Relaxed structures from a DFT study of F at the Σ5 (210)[001] symmetric tilt grain boundary in fcc Au

They can include metastable forms and reference structures, such as a clean host or a free molecule. Learned potentials proposed many of the starting structures, and made any amorphous part.

A periodic cell (Au115F), relaxed in r2SCAN with the first 14 atoms held:
116
Lattice="8.249 0 0 0 9.2226 0 0 0 27.4484" pbc="T T T"
Au 1.565 3.724 0.496
Au 4.618 3.721 0.494
Au 3.091 1.327 0.609
Au 7.217 8.387 0.556
Au 7.221 1.814 1.338
Au 5.208 6.375 1.347
Au 0.982 6.38 1.353
Au 0.982 1.768 26.095
Au 5.208 1.764 26.102
Au 7.221 6.426 26.11
Au 3.091 5.938 26.84
Au 7.217 3.776 26.893
Au 1.565 8.335 26.952
Au 4.618 8.333 26.954
Au 1.123 0.027 2.192
Au 5.064 0.029 2.192
Au 7.217 4.544 2.227
Au 3.097 4.739 2.517
Au 1.059 2.755 3.126
Au 5.132 2.754 3.123
Au 7.215 7.36 3.192
Au 3.099 7.458 3.167
Au 3.095 0.976 4.018
Au 7.224 0.912 4.06
Au 0.984 5.533 4.162
Au 5.214 5.523 4.169
Au 1.042 8.309 4.993
Au 5.159 8.311 5.006
Au 3.099 3.657 5.115
Au 7.23 3.656 5.059
Au 1.037 1.841 5.935
Au 5.169 1.847 5.906
Au 3.108 6.444 5.96
Au 7.22 6.455 5.987
Au 3.087 0.005 6.832
Au 7.246 0.005 6.834
Au 1.041 4.593 6.917
Au 5.169 4.588 6.936
Au 1.051 7.368 7.778
Au 5.16 7.373 7.798
Au 3.098 2.757 7.867
Au 7.242 2.759 7.857
Au 5.172 0.926 8.61
Au 1.045 0.95 8.738
Au 7.24 5.499 8.749
Au 3.101 5.502 8.75
Au 3.049 8.294 9.6
Au 7.293 8.293 9.591
Au 5.176 3.592 9.74
Au 1.053 3.646 9.773
Au 1.054 6.418 10.567
Au 5.17 6.408 10.563
Au 3.102 1.868 10.674
Au 7.252 1.871 10.674
Au 5.175 9.108 11.202
Au 1.052 0.087 11.511
Au 3.215 4.592 11.51
Au 7.149 4.603 11.506
Au 3.031 7.462 12.426
Au 7.314 7.456 12.406
F 1.075 3.007 12.8
Au 5.186 3.244 13.024
Au 3.678 0.867 13.24
Au 6.685 0.861 13.236
Au 1.059 5.331 13.177
Au 1.053 1.073 14.144
Au 3.673 5.45 14.179
Au 6.688 5.453 14.172
Au 5.176 7.861 14.444
Au 1.036 7.563 14.773
Au 7.201 2.85 15.111
Au 3.156 2.851 15.116
Au 3.138 0.035 15.883
Au 7.212 0.038 15.885
Au 1.052 4.732 15.916
Au 5.182 4.554 16.267
Au 3.1 6.527 16.742
Au 7.251 6.528 16.736
Au 5.176 1.777 16.909
Au 1.05 1.916 16.87
Au 5.175 8.247 17.651
Au 1.048 8.325 17.694
Au 3.051 3.742 17.875
Au 7.297 3.735 17.883
Au 3.1 0.934 18.695
Au 7.242 0.927 18.696
Au 1.045 5.605 18.726
Au 5.173 5.596 18.831
Au 3.106 7.407 19.567
Au 7.235 7.408 19.58
Au 1.051 2.786 19.683
Au 5.162 2.799 19.658
Au 1.038 0.002 20.517
Au 5.172 0.003 20.505
Au 3.094 4.652 20.623
Au 7.242 4.652 20.621
Au 3.111 1.855 21.489
Au 7.22 1.865 21.463
Au 1.039 6.48 21.518
Au 5.17 6.486 21.543
Au 3.1 8.29 22.328
Au 5.16 3.718 22.446
Au 7.229 8.287 22.39
Au 1.041 3.717 22.454
Au 0.986 0.933 23.276
Au 5.212 0.925 23.281
Au 7.226 5.535 23.39
Au 3.097 5.604 23.43
Au 7.217 2.758 24.258
Au 3.099 2.859 24.282
Au 1.06 7.378 24.322
Au 5.133 7.377 24.325
Au 3.094 0.139 24.931
Au 7.221 9.158 25.224
Au 1.125 4.648 25.257
Au 5.066 4.646 25.255

A periodic cell (Au115F), relaxed in r2SCAN with the first 14 atoms held:
116
Lattice="8.249 0 0 0 9.2226 0 0 0 27.4484" pbc="T T T"
Au 1.565 3.724 0.496
Au 4.618 3.721 0.494
Au 3.091 1.327 0.609
Au 7.217 8.387 0.556
Au 7.221 1.814 1.338
Au 5.208 6.375 1.347
Au 0.982 6.38 1.353
Au 0.982 1.768 26.095
Au 5.208 1.764 26.102
Au 7.221 6.426 26.11
Au 3.091 5.938 26.84
Au 7.217 3.776 26.893
Au 1.565 8.335 26.952
Au 4.618 8.333 26.954
Au 1.121 0.029 2.199
Au 5.063 0.036 2.191
Au 7.219 4.547 2.221
Au 3.098 4.753 2.511
Au 1.065 2.761 3.123
Au 5.133 2.755 3.12
Au 7.222 7.373 3.192
Au 3.096 7.471 3.171
Au 3.101 0.983 4.03
Au 7.223 0.922 4.07
Au 5.216 5.544 4.161
Au 0.988 5.55 4.163
Au 7.22 3.671 5.04
Au 1.046 8.333 5.02
Au 5.166 8.331 5.004
Au 3.121 3.671 5.1
Au 1.046 1.858 5.92
Au 5.176 1.854 5.948
Au 3.123 6.478 5.963
Au 7.222 6.49 5.991
Au 3.131 0.02 6.862
Au 7.218 0.025 6.861
Au 1.043 4.614 6.872
Au 5.183 4.639 6.921
Au 3.145 2.778 7.84
Au 7.218 2.782 7.828
Au 1.058 7.379 7.772
Au 5.177 7.377 7.885
Au 1.054 0.999 8.671
Au 3.164 5.553 8.748
Au 5.187 0.882 8.763
Au 7.195 5.559 8.764
Au 1.06 3.743 9.6
Au 3.053 8.292 9.61
Au 7.313 8.292 9.608
Au 5.193 3.685 9.695
Au 3.227 1.854 10.597
Au 7.164 1.859 10.613
Au 1.064 6.462 10.553
F 5.162 6.194 11.116
Au 5.182 8.692 11.308
Au 1.063 0.123 11.427
Au 7.172 4.631 11.474
Au 3.22 4.65 11.465
Au 1.102 2.799 12.255
Au 2.871 7.522 12.536
Au 7.49 7.518 12.519
Au 5.189 3.283 12.987
Au 3.703 0.898 13.181
Au 6.657 0.89 13.183
Au 1.063 5.357 13.187
Au 1.049 0.905 14.217
Au 3.69 5.459 14.161
Au 6.678 5.467 14.159
Au 5.177 7.874 14.315
Au 3.09 2.84 15.04
Au 7.262 2.839 15.042
Au 1.042 7.433 14.993
Au 1.048 4.67 15.932
Au 3.189 9.205 15.868
Au 7.156 9.207 15.873
Au 5.182 4.484 16.224
Au 3.131 6.469 16.784
Au 7.214 6.47 16.787
Au 5.169 1.756 16.851
Au 1.049 1.857 16.874
Au 5.17 8.237 17.688
Au 1.047 8.305 17.733
Au 3.057 3.691 17.853
Au 7.289 3.687 17.867
Au 3.113 0.906 18.689
Au 7.226 0.903 18.686
Au 1.045 5.563 18.738
Au 5.17 5.564 18.804
Au 5.162 2.769 19.646
Au 3.104 7.373 19.591
Au 7.234 7.378 19.6
Au 1.051 2.757 19.673
Au 1.037 9.205 20.517
Au 5.17 9.211 20.517
Au 3.1 4.619 20.613
Au 7.233 4.623 20.612
Au 3.108 1.837 21.49
Au 7.223 1.847 21.459
Au 1.038 6.456 21.523
Au 5.167 6.463 21.537
Au 3.099 8.275 22.337
Au 1.041 3.701 22.447
Au 5.159 3.7 22.445
Au 7.227 8.272 22.396
Au 0.983 0.919 23.275
Au 5.214 0.918 23.286
Au 7.224 5.522 23.387
Au 3.097 5.589 23.426
Au 7.22 2.75 24.258
Au 3.098 2.853 24.282
Au 1.061 7.369 24.324
Au 5.13 7.369 24.325
Au 3.092 0.138 24.934
Au 7.22 9.154 25.226
Au 1.123 4.641 25.255
Au 5.066 4.641 25.255

A periodic cell (Au115F), relaxed in r2SCAN with the first 14 atoms held:
116
Lattice="8.249 0 0 0 9.2226 0 0 0 27.4484" pbc="T T T"
Au 1.565 3.724 0.496
Au 4.618 3.721 0.494
Au 3.091 1.327 0.609
Au 7.217 8.387 0.556
Au 7.221 1.814 1.338
Au 5.208 6.375 1.347
Au 0.982 6.38 1.353
Au 0.982 1.768 26.095
Au 5.208 1.764 26.102
Au 7.221 6.426 26.11
Au 3.091 5.938 26.84
Au 7.217 3.776 26.893
Au 1.565 8.335 26.952
Au 4.618 8.333 26.954
Au 1.116 0.022 2.195
Au 5.056 0.025 2.196
Au 7.209 4.539 2.22
Au 3.088 4.738 2.513
Au 1.048 2.741 3.124
Au 5.113 2.74 3.123
Au 7.205 7.356 3.192
Au 3.083 7.452 3.166
Au 3.077 0.955 4.032
Au 7.197 0.893 4.06
Au 0.957 5.515 4.157
Au 5.194 5.518 4.16
Au 7.192 3.627 5.035
Au 1.015 8.29 5.012
Au 5.127 8.29 5.015
Au 3.068 3.635 5.1
Au 1 1.807 5.932
Au 5.124 1.81 5.926
Au 3.068 6.423 5.952
Au 7.185 6.436 5.985
Au 7.184 9.201 6.843
Au 0.988 4.564 6.891
Au 5.126 4.56 6.907
Au 3.051 9.186 6.868
Au 3.051 2.705 7.846
Au 7.166 2.72 7.828
Au 1 7.335 7.801
Au 5.103 7.345 7.81
Au 0.973 0.877 8.724
Au 5.092 0.875 8.692
Au 3.055 5.474 8.718
Au 7.166 5.478 8.73
Au 0.996 3.663 9.635
Au 7.201 8.181 9.628
Au 5.08 3.586 9.746
Au 2.995 8.227 9.66
Au 3.036 1.793 10.647
Au 7.088 1.756 10.566
Au 5.096 6.322 10.606
Au 0.98 6.438 10.623
Au 5.138 8.978 11.306
Au 3.101 4.559 11.529
Au 7.136 4.6 11.451
Au 0.875 9.219 11.512
Au 0.883 2.756 12.31
Au 2.906 7.572 12.511
F 7.328 7.679 12.801
Au 5.181 3.374 13.057
Au 6.674 0.95 13.248
Au 1 5.352 13.223
Au 3.727 0.976 13.27
Au 6.61 5.784 13.964
Au 1.103 0.883 14.243
Au 3.651 5.556 14.173
Au 5.074 8.013 14.56
Au 7.472 3.102 14.828
Au 1.238 7.461 14.995
Au 3.154 2.935 15.1
Au 7.228 0.125 15.883
Au 3.181 0.179 16.021
Au 1.16 4.79 15.986
Au 5.342 4.585 16.09
Au 7.285 6.604 16.669
Au 3.276 6.566 16.82
Au 5.277 1.904 16.88
Au 1.07 1.985 16.872
Au 1.081 8.378 17.74
Au 5.263 8.363 17.703
Au 3.185 3.794 17.848
Au 7.349 3.792 17.825
Au 3.156 1.01 18.745
Au 7.294 1.003 18.709
Au 1.108 5.647 18.732
Au 5.266 5.633 18.743
Au 3.171 7.446 19.58
Au 7.29 7.443 19.583
Au 1.109 2.858 19.662
Au 5.226 2.854 19.67
Au 1.079 0.047 20.528
Au 5.228 0.05 20.524
Au 3.156 4.691 20.609
Au 7.279 4.692 20.602
Au 3.147 1.899 21.499
Au 7.269 1.91 21.472
Au 1.082 6.509 21.515
Au 5.21 6.509 21.512
Au 3.142 8.316 22.328
Au 1.074 3.75 22.445
Au 7.26 8.311 22.396
Au 5.191 3.75 22.455
Au 5.238 0.949 23.287
Au 1.014 0.956 23.276
Au 3.117 5.62 23.428
Au 7.252 5.557 23.381
Au 7.237 2.776 24.262
Au 3.113 2.87 24.286
Au 1.077 7.387 24.321
Au 5.151 7.39 24.315
Au 3.103 0.145 24.934
Au 7.234 9.164 25.226
Au 1.131 4.652 25.255
Au 5.073 4.659 25.256

A periodic cell (Au115F), relaxed in r2SCAN with the first 14 atoms held:
116
Lattice="8.249 0 0 0 9.2226 0 0 0 27.4484" pbc="T T T"
Au 1.565 3.724 0.496
Au 4.618 3.721 0.494
Au 3.091 1.327 0.609
Au 7.217 8.387 0.556
Au 7.221 1.814 1.338
Au 5.208 6.375 1.347
Au 0.982 6.38 1.353
Au 0.982 1.768 26.095
Au 5.208 1.764 26.102
Au 7.221 6.426 26.11
Au 3.091 5.938 26.84
Au 7.217 3.776 26.893
Au 1.565 8.335 26.952
Au 4.618 8.333 26.954
Au 1.128 0.019 2.198
Au 5.073 0.027 2.194
Au 7.231 4.539 2.217
Au 3.106 4.741 2.513
Au 1.078 2.741 3.123
Au 5.151 2.744 3.126
Au 7.235 7.354 3.191
Au 3.11 7.454 3.171
Au 3.116 0.961 4.021
Au 7.251 0.89 4.069
Au 1.008 5.522 4.164
Au 5.241 5.513 4.156
Au 7.261 3.632 5.041
Au 1.072 8.292 5.021
Au 5.191 8.288 5.008
Au 3.139 3.631 5.095
Au 1.078 1.809 5.936
Au 5.213 1.806 5.926
Au 3.148 6.423 5.958
Au 7.261 6.436 5.983
Au 3.156 9.192 6.846
Au 1.09 4.564 6.893
Au 5.217 4.559 6.908
Au 7.279 9.191 6.87
Au 3.177 2.713 7.84
Au 7.286 2.71 7.834
Au 1.105 7.333 7.805
Au 5.223 7.345 7.813
Au 1.121 0.873 8.725
Au 5.247 0.873 8.7
Au 3.177 5.477 8.734
Au 7.284 5.473 8.721
Au 1.105 3.661 9.633
Au 3.146 8.18 9.649
Au 7.346 8.221 9.65
Au 5.264 3.584 9.745
Au 3.261 1.749 10.58
Au 7.308 1.796 10.629
Au 5.242 6.317 10.614
Au 1.128 6.427 10.622
Au 5.218 8.97 11.32
Au 3.22 4.574 11.46
Au 7.252 4.57 11.532
Au 1.222 9.217 11.514
Au 1.19 2.747 12.303
Au 7.444 7.553 12.491
F 3.016 7.678 12.811
Au 5.191 3.384 13.072
Au 1.117 5.34 13.227
Au 3.712 0.963 13.266
Au 6.674 0.985 13.251
Au 3.753 5.792 13.968
Au 1.036 0.873 14.247
Au 6.717 5.56 14.191
Au 5.293 8.03 14.522
Au 2.859 3.124 14.797
Au 0.853 7.451 14.986
Au 7.201 2.927 15.11
Au 3.14 0.103 15.89
Au 7.177 0.173 16.009
Au 0.935 4.787 15.995
Au 5.009 4.565 16.084
Au 3.061 6.588 16.68
Au 7.079 6.558 16.831
Au 5.077 1.888 16.887
Au 1.04 1.975 16.867
Au 1.015 8.366 17.738
Au 5.093 8.352 17.701
Au 2.996 3.783 17.816
Au 7.161 3.778 17.859
Au 3.048 0.992 18.71
Au 7.191 0.996 18.739
Au 0.982 5.631 18.743
Au 5.079 5.625 18.736
Au 3.052 7.428 19.574
Au 7.168 7.443 19.594
Au 0.993 2.845 19.665
Au 5.101 2.846 19.667
Au 0.999 0.035 20.528
Au 5.116 0.046 20.524
Au 3.055 4.68 20.606
Au 7.18 4.683 20.608
Au 3.06 1.89 21.496
Au 7.189 1.903 21.474
Au 0.996 6.5 21.518
Au 5.126 6.503 21.509
Au 3.067 8.306 22.337
Au 5.123 3.744 22.449
Au 7.192 8.309 22.386
Au 1.015 3.744 22.453
Au 0.961 0.947 23.281
Au 5.187 0.952 23.282
Au 3.08 5.617 23.43
Au 7.196 5.553 23.382
Au 7.204 2.772 24.261
Au 3.082 2.871 24.292
Au 1.043 7.388 24.317
Au 5.12 7.387 24.316
Au 3.085 0.147 24.936
Au 7.209 9.161 25.223
Au 1.114 4.657 25.257
Au 5.061 4.653 25.254

A periodic cell (Au115F), relaxed in r2SCAN with the first 14 atoms held:
116
Lattice="8.249 0 0 0 9.2226 0 0 0 27.4484" pbc="T T T"
Au 1.565 3.724 0.496
Au 4.618 3.721 0.494
Au 3.091 1.327 0.609
Au 7.217 8.387 0.556
Au 7.221 1.814 1.338
Au 5.208 6.375 1.347
Au 0.982 6.38 1.353
Au 0.982 1.768 26.095
Au 5.208 1.764 26.102
Au 7.221 6.426 26.11
Au 3.091 5.938 26.84
Au 7.217 3.776 26.893
Au 1.565 8.335 26.952
Au 4.618 8.333 26.954
Au 1.12 0.036 2.198
Au 5.065 0.041 2.197
Au 7.218 4.55 2.222
Au 3.096 4.758 2.51
Au 1.061 2.771 3.127
Au 5.133 2.769 3.124
Au 7.223 7.387 3.195
Au 3.096 7.481 3.173
Au 3.097 0.998 4.03
Au 7.222 0.934 4.073
Au 0.987 5.564 4.165
Au 5.214 5.557 4.155
Au 5.158 8.346 5.019
Au 1.047 8.354 5.022
Au 3.099 3.697 5.108
Au 7.23 3.696 5.051
Au 1.039 1.88 5.931
Au 5.171 1.883 5.919
Au 3.117 6.492 5.96
Au 7.218 6.508 5.985
Au 3.111 0.051 6.874
Au 7.225 0.057 6.873
Au 1.039 4.655 6.917
Au 5.173 4.655 6.918
Au 3.116 2.809 7.837
Au 7.224 2.814 7.825
Au 1.054 7.424 7.779
Au 5.167 7.449 7.836
Au 1.045 0.969 8.705
Au 5.171 0.974 8.725
Au 3.139 5.597 8.759
Au 7.206 5.596 8.758
Au 5.173 3.685 9.717
Au 1.05 3.776 9.651
Au 3.131 8.377 9.67
Au 7.219 8.377 9.658
Au 1.054 6.51 10.533
Au 3.115 1.908 10.581
Au 7.229 1.907 10.582
Au 5.171 6.539 10.64
F 5.178 0.171 11.325
Au 1.05 0.057 11.486
Au 3.226 4.608 11.52
Au 7.133 4.614 11.515
Au 1.05 2.764 12.358
Au 3.045 7.419 12.381
Au 7.304 7.418 12.363
Au 5.186 3.224 13.039
Au 3.668 0.817 13.128
Au 6.709 0.821 13.137
Au 1.055 5.368 13.168
Au 1.067 0.758 14.222
Au 3.663 5.455 14.213
Au 6.696 5.465 14.206
Au 5.181 7.862 14.257
Au 3.087 2.782 14.992
Au 7.287 2.791 14.993
Au 1.058 7.34 15.056
Au 3.219 9.132 15.849
Au 7.15 9.136 15.845
Au 1.06 4.598 15.919
Au 5.186 4.407 16.213
Au 5.183 1.697 16.829
Au 1.054 1.801 16.847
Au 3.144 6.406 16.834
Au 7.22 6.406 16.828
Au 5.182 8.195 17.691
Au 1.053 8.274 17.746
Au 3.058 3.63 17.837
Au 7.3 3.629 17.848
Au 3.121 0.861 18.67
Au 7.232 0.86 18.672
Au 1.05 5.516 18.747
Au 5.177 5.517 18.799
Au 5.168 2.733 19.63
Au 3.111 7.34 19.602
Au 7.239 7.344 19.611
Au 1.058 2.717 19.664
Au 1.044 9.18 20.521
Au 5.175 9.184 20.52
Au 3.106 4.584 20.607
Au 7.236 4.589 20.604
Au 3.114 1.812 21.48
Au 7.224 1.822 21.451
Au 1.041 6.43 21.529
Au 5.171 6.436 21.536
Au 3.104 8.257 22.341
Au 1.043 3.68 22.441
Au 5.162 3.679 22.44
Au 7.23 8.252 22.397
Au 0.984 0.908 23.273
Au 5.218 0.904 23.286
Au 7.227 5.506 23.385
Au 3.1 5.575 23.422
Au 7.223 2.741 24.257
Au 3.1 2.843 24.277
Au 1.067 7.357 24.328
Au 5.132 7.358 24.326
Au 3.093 0.132 24.932
Au 7.224 9.15 25.225
Au 1.126 4.633 25.252
Au 5.066 4.636 25.253

A periodic cell (Au115F), relaxed in r2SCAN with the first 14 atoms held:
116
Lattice="8.249 0 0 0 9.2226 0 0 0 27.4484" pbc="T T T"
Au 1.565 3.724 0.496
Au 4.618 3.721 0.494
Au 3.091 1.327 0.609
Au 7.217 8.387 0.556
Au 7.221 1.814 1.338
Au 5.208 6.375 1.347
Au 0.982 6.38 1.353
Au 0.982 1.768 26.095
Au 5.208 1.764 26.102
Au 7.221 6.426 26.11
Au 3.091 5.938 26.84
Au 7.217 3.776 26.893
Au 1.565 8.335 26.952
Au 4.618 8.333 26.954
Au 1.11 0.038 2.194
Au 5.057 0.039 2.195
Au 7.203 4.549 2.223
Au 3.083 4.759 2.51
Au 1.037 2.772 3.128
Au 5.114 2.768 3.128
Au 7.199 7.381 3.192
Au 3.077 7.48 3.169
Au 3.071 0.999 4.02
Au 7.187 0.936 4.071
Au 0.951 5.554 4.163
Au 5.179 5.559 4.165
Au 0.999 8.349 5.011
Au 5.116 8.345 5.007
Au 3.053 3.689 5.101
Au 7.178 3.689 5.056
Au 0.982 1.875 5.926
Au 5.111 1.877 5.939
Au 3.042 6.487 5.954
Au 7.175 6.507 5.982
Au 3.043 0.042 6.854
Au 7.151 0.059 6.854
Au 0.97 4.642 6.92
Au 5.102 4.651 6.916
Au 3.031 2.807 7.826
Au 7.138 2.818 7.848
Au 0.982 7.433 7.8
Au 5.073 7.433 7.805
Au 0.938 0.987 8.69
Au 5.054 0.984 8.738
Au 7.135 5.606 8.734
Au 3.034 5.579 8.754
Au 7.12 8.377 9.599
Au 5.061 3.725 9.735
Au 0.968 3.753 9.684
Au 2.997 8.353 9.677
Au 2.985 1.897 10.575
Au 7.034 1.916 10.613
Au 1.007 6.532 10.559
Au 4.999 6.469 10.649
Au 0.949 0.12 11.454
Au 7.113 4.707 11.455
Au 4.992 9.168 11.468
Au 3.133 4.552 11.591
Au 7.207 7.462 12.296
Au 0.863 2.816 12.418
Au 2.885 7.671 12.63
F 3.837 1.56 13.017
Au 5.334 3.366 13.082
Au 6.926 0.88 13.202
Au 1.037 5.459 13.172
Au 1.357 0.775 14.181
Au 3.704 5.519 14.197
Au 6.706 5.565 14.203
Au 5.212 8.023 14.246
Au 7.468 2.885 14.989
Au 3.184 2.794 15.065
Au 1.242 7.394 15.08
Au 7.304 9.133 15.824
Au 1.213 4.657 15.922
Au 3.341 9.172 15.922
Au 5.268 4.418 16.187
Au 5.338 1.703 16.768
Au 1.145 1.793 16.83
Au 7.354 6.415 16.808
Au 3.288 6.43 16.867
Au 5.326 8.215 17.699
Au 3.157 3.628 17.848
Au 7.395 3.647 17.826
Au 1.143 8.281 17.78
Au 3.226 0.882 18.682
Au 7.329 0.886 18.674
Au 1.144 5.526 18.745
Au 5.281 5.524 18.781
Au 5.253 2.741 19.619
Au 3.202 7.354 19.609
Au 7.321 7.352 19.623
Au 1.129 2.725 19.658
Au 1.119 9.192 20.532
Au 5.258 9.195 20.521
Au 3.179 4.591 20.596
Au 7.304 4.595 20.599
Au 3.175 1.821 21.48
Au 7.279 1.832 21.458
Au 1.099 6.437 21.527
Au 5.229 6.434 21.533
Au 3.161 8.261 22.343
Au 1.09 3.686 22.432
Au 5.207 3.685 22.44
Au 7.279 8.255 22.405
Au 1.021 0.917 23.273
Au 5.253 0.905 23.288
Au 7.264 5.507 23.387
Au 3.126 5.575 23.416
Au 7.245 2.745 24.258
Au 3.122 2.844 24.276
Au 1.091 7.355 24.331
Au 5.155 7.361 24.324
Au 3.107 0.131 24.933
Au 7.239 9.15 25.226
Au 1.137 4.63 25.252
Au 5.075 4.641 25.255

A periodic cell (Au115F), relaxed in r2SCAN with the first 14 atoms held:
116
Lattice="8.249 0 0 0 9.2226 0 0 0 27.4484" pbc="T T T"
Au 1.565 3.724 0.496
Au 4.618 3.721 0.494
Au 3.091 1.327 0.609
Au 7.217 8.387 0.556
Au 7.221 1.814 1.338
Au 5.208 6.375 1.347
Au 0.982 6.38 1.353
Au 0.982 1.768 26.095
Au 5.208 1.764 26.102
Au 7.221 6.426 26.11
Au 3.091 5.938 26.84
Au 7.217 3.776 26.893
Au 1.565 8.335 26.952
Au 4.618 8.333 26.954
Au 1.122 0.028 2.19
Au 5.069 0.035 2.191
Au 7.222 4.548 2.219
Au 3.095 4.751 2.51
Au 1.062 2.76 3.115
Au 5.135 2.764 3.12
Au 7.224 7.365 3.191
Au 3.098 7.467 3.162
Au 3.1 0.986 4.008
Au 7.223 0.916 4.055
Au 0.989 5.539 4.171
Au 5.215 5.539 4.155
Au 7.231 3.67 5.039
Au 1.045 8.321 5
Au 5.161 8.315 4.996
Au 3.101 3.676 5.103
Au 1.042 1.855 5.905
Au 5.166 1.858 5.901
Au 3.114 6.459 5.959
Au 7.221 6.468 5.986
Au 3.11 0.016 6.821
Au 7.229 0.019 6.823
Au 1.042 4.612 6.926
Au 5.175 4.615 6.912
Au 3.108 2.78 7.831
Au 7.235 2.784 7.814
Au 1.054 7.377 7.769
Au 5.165 7.388 7.816
Au 5.175 0.96 8.641
Au 1.048 0.953 8.668
Au 3.127 5.527 8.765
Au 7.221 5.524 8.766
Au 3.065 8.324 9.584
Au 7.282 8.319 9.575
Au 5.179 3.642 9.743
Au 1.05 3.706 9.693
Au 1.055 6.492 10.537
Au 3.136 1.873 10.592
Au 7.223 1.875 10.585
Au 5.18 6.355 10.632
Au 5.178 9.111 11.24
Au 1.056 0.09 11.517
Au 3.21 4.561 11.563
Au 7.149 4.558 11.576
Au 1.053 2.802 12.426
Au 7.307 7.444 12.36
Au 3.054 7.455 12.367
Au 3.57 0.902 13.198
Au 6.817 0.882 13.183
Au 1.064 5.459 13.178
F 5.223 2.744 13.293
Au 3.712 5.488 14.166
Au 6.667 5.497 14.184
Au 1.061 0.848 14.341
Au 5.181 7.946 14.25
Au 3.045 2.889 15.049
Au 7.291 2.878 15.067
Au 1.029 7.416 15.076
Au 1.042 4.694 15.934
Au 3.227 9.19 15.892
Au 7.12 9.199 15.892
Au 5.175 4.488 16.214
Au 5.165 1.778 16.824
Au 3.143 6.458 16.813
Au 7.196 6.459 16.831
Au 1.048 1.867 16.932
Au 5.168 8.243 17.718
Au 1.047 8.309 17.765
Au 3.065 3.691 17.863
Au 7.271 3.687 17.877
Au 3.122 0.903 18.698
Au 7.211 0.904 18.695
Au 1.043 5.555 18.744
Au 5.168 5.56 18.822
Au 3.102 7.372 19.607
Au 7.233 7.38 19.619
Au 1.048 2.763 19.686
Au 5.16 2.766 19.654
Au 1.037 9.211 20.532
Au 5.167 9.211 20.538
Au 3.1 4.619 20.621
Au 7.231 4.623 20.623
Au 3.107 1.838 21.498
Au 7.221 1.848 21.467
Au 1.037 6.455 21.528
Au 5.167 6.461 21.553
Au 3.097 8.273 22.349
Au 7.228 8.269 22.405
Au 1.045 3.701 22.452
Au 5.156 3.7 22.453
Au 0.982 0.92 23.282
Au 5.216 0.918 23.292
Au 7.227 5.521 23.391
Au 3.095 5.589 23.431
Au 7.22 2.751 24.261
Au 3.099 2.855 24.292
Au 1.063 7.367 24.331
Au 5.129 7.369 24.332
Au 3.092 0.139 24.937
Au 7.223 9.154 25.229
Au 1.122 4.641 25.258
Au 5.068 4.645 25.259

A periodic cell (Au116F), relaxed in r2SCAN with the first 14 atoms held:
117
Lattice="8.249 0 0 0 9.2226 0 0 0 27.4484" pbc="T T T"
Au 1.565 3.724 0.496
Au 4.618 3.721 0.494
Au 3.091 1.327 0.609
Au 7.217 8.387 0.556
Au 7.221 1.814 1.338
Au 5.208 6.375 1.347
Au 0.982 6.38 1.353
Au 0.982 1.768 26.095
Au 5.208 1.764 26.102
Au 7.221 6.426 26.11
Au 3.091 5.938 26.84
Au 7.217 3.776 26.893
Au 1.565 8.335 26.952
Au 4.618 8.333 26.954
Au 1.125 0.028 2.179
Au 5.078 0.035 2.179
Au 7.23 4.545 2.202
Au 3.11 4.753 2.497
Au 1.076 2.758 3.104
Au 5.154 2.758 3.109
Au 3.115 7.469 3.134
Au 7.238 7.362 3.174
Au 7.258 0.905 4.045
Au 3.116 0.985 3.974
Au 1.015 5.532 4.14
Au 5.245 5.525 4.139
Au 7.269 3.656 5.017
Au 1.078 8.309 4.974
Au 5.192 8.314 4.965
Au 3.14 3.655 5.067
Au 1.079 1.835 5.898
Au 5.222 1.839 5.867
Au 3.148 6.44 5.91
Au 7.274 6.456 5.936
Au 3.133 0.009 6.772
Au 7.305 9.216 6.82
Au 1.101 4.582 6.868
Au 5.226 4.58 6.883
Au 5.224 7.39 7.7
Au 7.3 2.736 7.812
Au 3.165 2.752 7.78
Au 1.121 7.368 7.753
Au 5.254 0.923 8.561
Au 7.352 5.498 8.649
Au 1.086 0.932 8.7
Au 3.171 5.5 8.687
Au 1.101 3.661 9.648
Au 3.17 8.264 9.553
Au 7.395 8.286 9.596
Au 5.313 3.599 9.691
Au 5.343 6.385 10.333
Au 3.232 1.808 10.467
Au 1.238 6.485 10.583
Au 7.316 1.881 10.816
Au 5.276 9.187 11.146
Au 3.28 4.566 11.39
Au 1.197 0.036 11.459
Au 7.344 4.689 11.456
Au 1.294 2.756 12.385
F 4.528 7.079 12.383
Au 7.439 7.479 12.397
Au 5.378 3.251 12.84
Au 3.692 1.092 13.157
Au 1.177 5.364 13.193
Au 6.485 0.677 13.444
Au 2.593 7.814 13.436
Au 3.761 5.274 14.071
Au 0.909 0.81 14.249
Au 6.735 5.424 14.153
Au 5.18 7.638 14.983
Au 2.931 2.849 15.1
Au 7.199 2.807 15.077
Au 0.519 7.347 15.085
Au 3.096 0.07 15.901
Au 0.924 4.665 15.969
Au 7.082 0.113 16.121
Au 5.145 4.496 16.241
Au 3.013 6.489 16.67
Au 0.97 1.865 16.939
Au 5.045 1.829 16.963
Au 7.045 6.443 16.988
Au 1 8.283 17.777
Au 5.018 8.281 17.821
Au 2.983 3.744 17.868
Au 7.204 3.666 17.94
Au 3.007 0.93 18.747
Au 0.979 5.57 18.746
Au 7.163 0.921 18.818
Au 5.064 5.552 18.862
Au 3.012 7.36 19.628
Au 1 2.783 19.726
Au 5.083 2.782 19.723
Au 7.162 7.384 19.685
Au 0.986 9.21 20.572
Au 5.088 9.213 20.568
Au 3.031 4.628 20.65
Au 7.187 4.632 20.655
Au 3.051 1.845 21.541
Au 7.181 1.863 21.517
Au 0.987 6.456 21.553
Au 5.112 6.464 21.576
Au 3.052 8.272 22.371
Au 7.185 8.277 22.433
Au 1.012 3.709 22.493
Au 5.117 3.712 22.477
Au 0.954 0.919 23.311
Au 5.182 0.923 23.302
Au 7.193 5.525 23.41
Au 3.07 5.592 23.46
Au 7.198 2.754 24.277
Au 3.082 2.858 24.321
Au 1.042 7.372 24.339
Au 5.109 7.371 24.343
Au 3.084 0.14 24.948
Au 7.207 9.156 25.242
Au 1.111 4.649 25.274
Au 5.059 4.645 25.271
